Calculated properties

At the r²SCAN level, LiCuTe (No. 216) shows a bulk elastic modulus of 58 GPa.

According to r2SCAN+rVV10, Heusler ScPt2In has a bulk elastic modulus of 165 GPa.

At the r2SCAN+rVV10 level, yttrium iodide (No. 148) shows a bulk elastic modulus of 12 GPa.

According to r²SCAN, Ti4CrGe3 (No. 162) has a bulk elastic modulus of 130 GPa.

At the r2SCAN+rVV10 level, RbNa2P (No. 59) shows a bulk elastic modulus of 17 GPa.

According to r²SCAN, Mn24Fe5 (No. 42) has a bulk elastic modulus of 72 GPa.

According to r²SCAN, Cu2SnTe2S (No. 36) has a bulk elastic modulus of 57 GPa.

When Mn3O4 (I41/amd) is measured, the bulk modulus is 137.4 GPa. According to r2SCAN+U, Mn3O4 (I41/amd) has a bulk elastic modulus of 142 GPa.

According to r²SCAN, Ta3Mn7FeAl (No. 156) has a bulk elastic modulus of 116 GPa.

At the r²SCAN level, MnCo5Ga4 (R-3m) shows a bulk elastic modulus of 181 GPa.

At the r²SCAN level, Fe5Al4 (No. 139) shows a bulk elastic modulus of 137 GPa.

According to r²SCAN, MgTiN2 (R-3m) has a bulk elastic modulus of 218 GPa.